DFT results

Tl2ReBr6 (space group C2/m), sheet, 1 layer by SCAN (remark: not the ground state) -> ionization potential 6.16 eV
Hf3Zr7Ga3Sb3 (space group P-62m) by r²SCAN+D3(BJ)-ATM -> density of states N(E) averaged over approximately E_F ± 0.4 eV 0.544 states/eV per atom
GeSeTe (space group Pmm2), 2D sheet, 2 layers by rVV10 -> cleavage energy 0.48 J/m^2
V2CS2 (space group R-3m), arsenic dopant on a sulfur site, 1 in 14 by r²SCAN+D3(BJ) -> substitution energy E_sub 1.33 eV
Li2Ba2PSb (space group P-6m2), (11-20) surface, 4.7 Å film by SCAN+rVV10 (remark: doubtful: it includes the strain energy of another functional's geometry) -> surface formation energy 0.62 J/m^2
LaZn5Ga2 (space group Immm) by r²SCAN -> E_f -0.33 eV/atom
Hf2ZrSn2Se10 (space group P-1) by r²SCAN+D3(BJ) -> density of states N(E) averaged over approximately E_F ± 0.4 eV 0.198 states/eV per atom
Ba4SiGe(11-20) surface (space group R-3m), 13.9 Å film by r²SCAN -> average nearest-neighbor distance 3.377 Å, film thickness (nucleus to nucleus) 11.26 Å, closest atom–atom distance 3.307 Å
Sr6PtNi (space group P-31c) by r²SCAN -> lattice parameter a 7.376 Å, c 14.22 Å
BaRhPdBi2 (space group P21/m) by PBEsol -> V/N 24.9 Å^3/atom
Co3Al4 (space group R3m), (11-20) surface, 6.8 Å film by r²SCAN -> density of states N(E) averaged over approximately E_F ± 0.2 eV 0.502 states/eV per atom, spin polarization around the Fermi energy -27.72 %, largest atomic spin magnetic moment 1.872 Bohr magnetons
SrPdSb(11-20) surface (space group P-6m2), 11.3 Å film by optB86b-vdW -> electron work function 4.03 eV
RhZnSn (space group F-43m), (110) surface, 6.4 Å film by r²SCAN (remark: doubtful) -> density of states N(E) averaged over approximately E_F ± 0.2 eV 0.692 states/eV per atom
β-BeO, platinum dopant on a beryllium site, 3.12% Pt by WC -> net spin magnetisation per cell 2 Bohr magnetons, largest atomic spin magnetic moment 1.171 Bohr magnetons
Ni5In3Sn2 (space group Cmcm) by PET-OMat-S (machine-learned potential) -> E_f -0.20 eV/atom
Nb8In(110) surface (space group I4/mmm), 20.8 Å film by HSE06 -> electron work function 4.54 eV